Compound; Space group; Case; Method; Remark; Result
one Pt atom on a perfect, vacancy-free 1T-TiS2 ML sheet (freestanding); -; -; HSE06+rVV10 on r²SCAN+rVV10 geometries; the same calculation in r2SCAN+rVV10 missed its lab check; "maximum binding energy over all sites, relative to the free atom (positive = bound) 4.36 eV; ΔETS for atom permeation, referenced to the gas-phase atom -2.43 eV"
HF2⁻-induced splitting of the Si–N bond of the water-solvated silicon nitride cluster Si(NH2)2F-NHSiH3; -; 3 additional explicit water molecules, 1 M etchant, associative mechanism, second alternative to the lowest pathway found; ωB97M-V/C-PCM//B3LYP-D4; "this method missed its lab check; ωB97M-V's Si-N barriers are far below those from measured etch rates"; Δ‡G at 25 °C (greatest increase from the reactants or any preceding local minimum) 59.8 kJ/mol
alpha-quartz SiO2; P3221; F on O's site next to Zr on Si's site, charge -1; r2SCAN; such values missed their lab check; "initial-state Si 2p core-level shift ΔEB with respect to the perfect crystal for the atom at 2.3 Å from the defect centre -2.17 eV; O 1s ΔBE (initial state, defective minus perfect crystal, 2-atom average at 2.4 Å from the defect center) -1.50 eV; initial-state O 1s core-level shift ΔEB with respect to the perfect crystal for the atom at 2.9 Å from the defect centre -1.80 eV; initial-state O 1s core-level shift ΔEB with respect to the perfect crystal for the atom at 3.1 Å from the defect centre -1.23 eV; initial-state O 1s core-level shift ΔEB with respect to the perfect crystal for the atom at 3.2 Å from the defect centre -0.92 eV; initial-state O 1s core-level shift ΔEB with respect to the perfect crystal for the atom at 3.3 Å from the defect centre -0.67 eV"
amorphous ternary oxide containing indium and zinc in a mole ratio of 1 to 3; -; "O atom (bonded to 1 In and 3 Zn; 2.92 Å from the defect) at an O vacancy holding one H (charge +1; as H on metal; the missing O was bonded to 3 In and 1 Zn; nearest metals Zn at 2.0 Å, In at 2.1 Å, In at 2.2 Å, In at 2.7 Å and Zn at 2.8 Å)"; HSE06 on r²SCAN geometries; "such values missed their lab check; a learned potential made the glass"; electric quadrupole coupling constant C_Q of the O-17 nucleus 3.36 MHz
non-crystalline In–Ga–Zn oxide with [In]:[Ga]:[Zn] = 10:1:1; -; "O atom (of a hydroxyl; neighbours Zn at 2.08 Å (which has 4 O), In at 2.18 Å (5 O), In at 2.35 Å (6 O); H at 0.985 Å; 0.99 Å from the defect) at interstitial H (charge +1; as a hydroxyl; nearest metals In at 2.5 Å, In at 2.7 Å, Zn at 2.7 Å, In at 2.9 Å and In at 3.1 Å), 1 eV broadening, energies calibrated against the measured ZnO peak"; LAK with a full core hole on r²SCAN geometries; "not checked against measurements; a learned potential made the glass"; "O K-edge absorption cross section at the 1st of 2 peaks 1.60 Mb; O K-edge XAS peak cross-section (peak 2 of 2) 0.65 Mb"
TiCpCl2 adsorbed on Si-terminated C49-TiSi2(021) (axes a < c < b); -; -; rev-vdW-DF2; "this method missed its lab check; the surface itself rearranges"; E_f (vs. Ti(s), CH4(g), HCl(g), H2(g)) 0.20 eV
amorphous-phase HfF4; -; reaction Hf(NH3)* + 4 F* → Hf vacancy + HfF4(NH3)(g) at a top Hf atom (originally bonded to 6 F), 1.39 nm² surface cell; rev-vdW-DF2//r²SCAN+rVV10; "not checked against measurements; one site of one small amorphous model"; etch product desorption energy 2.78 eV
gaseous GaMe(OMe)2; -; name: dimethoxo(methyl)gallium; binary-encounter-Bethe (BEB) theory on Hartree-Fock orbitals with an ωB97M-V threshold; not checked against measurements; "10 eV total electron ionisation (EI) cross-section 0.0198 Å²; 12 eV total electron ionisation (EI) cross-section 0.272 Å²; 15 eV total electron ionisation (EI) cross-section 1.29 Å²; 20 eV total electron ionisation (EI) cross-section 4.09 Å²; 30 eV total electron ionisation (EI) cross-section 8.59 Å²; 50 eV total electron ionisation (EI) cross-section 12.8 Å²"
gas-phase reaction SbMe2Et → SbMe2 + Et; -; -; a collision-limit estimate on r²SCAN-D4//PBE0-D3(BJ); not checked against measurements; "log10 of the upper limit to the high-pressure-limit rate constant (s⁻¹) at 200 °C -3.8; log10 of the upper limit to the high-pressure-limit rate constant (s⁻¹) at 300 °C 0.2; log10 of the upper limit to the high-pressure-limit rate constant (s⁻¹) at 400 °C 3.0"
amorphous ternary oxide containing gallium and zinc in a mole ratio of 1 to 1; -; O atom (bonded to 2 Ga and 1 Zn at 1.83 to 2.00 Å) (the higher in coupling of 2 such), melt-quench model no. 1, without defects; LAK on r²SCAN geometries; "such values missed their lab check; a learned potential made the glass"; electric quadrupole coupling constant C_Q of the O-17 nucleus 5.47 MHz
substitutional Cl on one Al site 4.0 Å below the Al-terminated Al3Ti(110) surface; -; -; BEEF-vdW on rescaled rev-vdW-DF2 geometries; the same calculation in rev-vdW-DF2 missed its lab check on pure metals; energy to replace one aluminum atom with chlorine, referred to gaseous HCl less half a molecule of H2 and to solid aluminum 1.87 eV
bilayer of a-Al2O3 on top of a-InGaZn4O7; -; "C on O's site with added H (charge +3; 1.8 Å into the amorphous InGaZn4O7 from the interface; nearest its centre are C at 0.6 Å, H at 0.6 Å and O at 1.5 Å) in a stack"; PBEsol on HSE06 geometries; "atoms' shifts narrowly missed their lab check; one small model of the interface; includes a wider rearrangement of the stack; a lower structure may be missing"; "defect-induced O 1s core-level binding-energy shift without final-state effects, for an individual atom 1.5 Å from the defect centre 2.69 eV; defect-induced Zn 2p core-level binding-energy shift without final-state effects, for an individual atom 2.3 Å from the defect centre 0.81 eV; defect-induced Zn 2p core-level binding-energy shift without final-state effects, for an individual atom 2.4 Å from the defect centre 1.33 eV; defect-induced Zn 2p core-level binding-energy shift without final-state effects, for an individual atom 2.6 Å from the defect centre 1.11 eV; initial-state ΔBE(O 1s) due to the defect (single atom, lower ΔBE of 2 site types 2.9 Å from defect center) -0.04 eV; defect-induced O 1s core-level binding energy shift (initial-state approximation, single atom at 2.9 Å from the defect centre, higher-valued of 2 groups there) 0.42 eV"
In2O3 (amorphous); -; O atom (bonded to 3 In at 2.07 to 2.22 Å), melt-quench model no. 3, without defects; r²SCAN with semicore states; "such values missed their lab check; a learned potential made the glass"; electric quadrupole coupling constant C_Q of the O-17 nucleus 3.98 MHz
CuS2; Pnnm; -; r²SCAN with spin–orbit coupling; not checked against measurements; "a-axis ρ₀λ figure of merit in the constant-mean-free-path approximation 9.60 ×10⁻¹⁶ Ω m²; (ρ₀λ)_b, constant mean free path 15.0 ×10⁻¹⁶ Ω m²; product of bulk resistivity and electron mean free path for current along c, with constant mean free path 13.4 ×10⁻¹⁶ Ω m²; orientation-averaged ρ₀λ figure of merit in the constant-mean-free-path approximation 12.2 ×10⁻¹⁶ Ω m²"
HfF4(100) with one added HfF4 unit; -; reaction Hf(PMe3)2* + 4 F* → HfF4(PMe3)2(g) at the added Hf atom (originally bonded to 6 F), 1.52 nm² surface cell; RPBE//r²SCAN+rVV10; "not checked against measurements; a state may be metastable"; etch product desorption energy 0.22 eV
chromium diffusion in bulk face-centered cubic gold; -; -; RPBE; the same calculation in r2SCAN missed its lab check; diffusion barrier of the Cr_AuV_Au pair 0.80 eV
the gas-phase ion-pair formation e⁻ + SiH2(CO) → SiH2⁻ + CO⁺ + e⁻; -; -; r²SCAN-D4//ωB97X-D3(BJ); not checked against measurements; thermochemical reaction threshold ΔE(0 K) 13.96 eV
the gas-phase reaction TaF4(NHMe) → TaF4 + NHMe; -; -; PBE0-D3(BJ); -; "R(Ta-N_LG) in the reactant, LG = leaving group 1.937 Å; total Wiberg-Mayer bond order to the leaving ligand 1.14; relaxed bond force constant k_relaxed for the bond that dissociates 422 N/m; Bader fragment charge of the leaving ligand before dissociation -0.42 e; vertical electronic dissociation energy (unrelaxed fragments) 433 kJ/mol"
interstitially dissolved H in the subsurface region of CoSi(100) terminated by Co and Si; -; H in its lowest-energy position at depths up to 2.15 Å, 1.3 atoms nm⁻²; BEEF-vdW on rescaled rev-vdW-DF2 geometries; "the same calculation in rev-vdW-DF2 missed its lab check on pure metals; the clean slab may be magnetic"; reaction energy ΔE for 1/2 H2(g) → absorbed H (ΔE < 0 exothermic) 0.83 eV
Mo2N; I4_1/amd; vacancy-assisted cobalt migration, Mo-site substitutional–vacancy pair, vacancy also on the Mo site; optB86b-vdW on r²SCAN geometries; "the same calculation in r2SCAN missed its lab check; the host's order may not be its lowest; the perfect host can distort, which makes this less sure; may not be converged with the cell's size; a lower path may be missing"; activation energy of diffusion at a fixed vacancy concentration 2.43 eV
single gas-phase pair of neutral C and V atoms; -; lowest-energy spin-unrestricted solution found; scalar-relativistic r²SCAN; -; "excess of α over β electrons at an interatomic distance of 0.1 Å 1; excess of α over β electrons at an interatomic distance of 0.125 Å 1; excess of α over β electrons at an interatomic distance of 0.15 Å 1; excess of α over β electrons at an interatomic distance of 0.2 Å 1; excess of α over β electrons at an interatomic distance of 0.25 Å 1; excess of α over β electrons at an interatomic distance of 0.3 Å 1"
tetragonal perovskite PbTiO3; -; magnesium in an interstitial position, optimal growth conditions for doping, Mg at -3.49 eV on a chemical-potential scale where the pure element is 0; r²SCAN with HSE06 band edges; "a lower state may be missing; not checked against measurements"; "E_f(q = +2, EF = E_VBM) -0.89 eV; E_f(q = +1, EF = E_VBM) 1.94 eV; formation energy ΔEf with the Fermi level at the center of the bandgap 2.16 eV"
amorphous Si3N4 with areal densities of 4.3 × 10¹⁴ NH2/cm² and 4.3 × 10¹⁴ NH/cm²; -; "surface N atom (bonded to 2 H and Si, and to Al of the adsorbate; 0.9 Å below the adsorbate-free surface's top heavy atom) beside intact adsorbed AlMe3, adsorption density 0.86 nm⁻²"; HSE06 ΔSCF on r²SCAN+rVV10 geometries; "its lab check passed, but had no case like this; one small patch, and a learned potential made the glass; the surface is metastable, as it has a lower form"; "N 1s binding energy (referenced to the vacuum level of the adsorbate-free surface, calibrated to one measured line) 403.33 eV; ΔEB(N 1s) relative to the substrate line 2.26 eV"
alpha-Al2O3; -; bromine atom occupying an oxygen lattice site, overall spin moment 2 μB when the defect charge is +3, 1 μB when it is +2; HISS; "one charge is never the lowest (negative U); the spin is unsure; such barriers missed their lab check, and real ones can be far lower"; "classical barrier to hole trapping by the defect in charge state +2, from configuration-coordinate curves 0.03 eV; Eb (Marcus), hole capture, q = +2 0.03 eV"
formation of CH3* and C* from CH3C* on the Si-terminated (011) facet of RhSi in the MnP structure (axis convention b < a < c); -; -; optB88-vdW//rev-vdW-DF2; the same calculation in rev-vdW-DF2 missed its lab check; transition-state energy relative to the adsorbed reactant 1.84 eV
dissociation of adsorbed CH3C(C)CH2 into adsorbed CH3C(C)CH and H on W(110); -; -; r²SCAN+rVV10//rev-vdW-DF2; the same calculation in rev-vdW-DF2 missed its lab check; transition-state energy relative to the adsorbed reactant 0.40 eV
InN; P6_3mc; Zn substituting for In at the I1 intrinsic stacking fault on (0001), q = -1; r2SCAN; -; "Q_Bader(Zn), site nearest the fault plane 1.12 e; nearest-neighbour distance of Zn at the site closest to the fault plane 2.077 Å; Bader charge on Zn in the bulk-like region far from the fault 1.12 e; distance between Zn and its closest neighboring atom, far from the fault 2.077 Å"
single gas-phase pair of neutral Ir and Hg atoms; -; lowest-energy spin-unrestricted solution found; scalar-relativistic r²SCAN; -; "S² expectation value at an internuclear distance of 1 Å 0.76; S² expectation value at an internuclear distance of 1.1 Å 0.77; S² expectation value at an internuclear distance of 1.2 Å 1.19; S² expectation value at an internuclear distance of 1.3 Å 0.85; S² expectation value at an internuclear distance of 1.4 Å 0.76; S² expectation value at an internuclear distance of 1.5 Å 0.77"
amorphous ternary oxide containing gallium and zinc in a mole ratio of 2 to 1; -; "Ga atom (neighbours O at 1.82, 1.88 and 1.94 Å; H at 1.58 Å; nearest metal Zn at 2.88 Å; 1.58 Å from the defect) at interstitial H (charge -1; as H on metal; nearest metals Ga at 1.6 Å, Ga at 1.9 Å, Ga at 2.6 Å, Zn at 2.7 Å and Zn at 3.2 Å)"; r2SCAN; "not checked against measurements; a learned potential made the glass; usually not the lowest form at this charge; without the cell's charged background, about 0.2 eV higher per unit of positive charge; with the core hole its sign may differ"; "Ga 1s binding energy shift without final-state effects, relative to the Ga average in the defect-free film 0.41 eV; ΔEB(Ga 1s, initial state) with respect to the same site in the defect-free cell 0.34 eV"
dissociation of adsorbed CH3CH2CHCH2 into adsorbed CH3CHCHCH2 and H on Rh(111); -; -; harmonic transition-state theory on optB88-vdW//rev-vdW-DF2; the same calculation in rev-vdW-DF2 missed its lab check on barriers; "log10 of the forward rate constant in s⁻¹ at 200 °C 10.1; log10 of the forward rate constant in s⁻¹ at 300 °C 10.6; log10 of the forward rate constant in s⁻¹ at 400 °C 10.9; log10 of the reverse rate coefficient in s⁻¹ per surface site at 300 °C, for unit coverages of the reacting species 5.9; log10 of the reactive sticking coefficient at 300 °C 0.0"
gaseous Zn(OEt); -; name: ethoxozinc; ωB97X-D3(BJ); -; internuclear separation R(Zn–O) 1.824 Å
R-stacked bilayer of trigonal prismatic WS2 with the top-layer anions directly above the bottom-layer metal atoms; -; stacking written from the bottom layer up, anion sites capitalized, field-effect doping with two symmetric gates, 300 K electronic temperature, no relaxation upon doping; LDA; not checked against measurements; "n_1/n_tot (layers numbered from the bottom) at electron doping n_tot = 0.3×10¹³ cm⁻² 0.61; n_2/n_tot (layers numbered from the bottom) at electron doping n_tot = 0.3×10¹³ cm⁻² 0.39; n_1/n_tot (layers numbered from the bottom) at electron doping n_tot = 1×10¹³ cm⁻² 0.60; n_2/n_tot (layers numbered from the bottom) at electron doping n_tot = 1×10¹³ cm⁻² 0.40; n_1/n_tot (layers numbered from the bottom) at electron doping n_tot = 3×10¹³ cm⁻² 0.58; n_2/n_tot (layers numbered from the bottom) at electron doping n_tot = 3×10¹³ cm⁻² 0.42"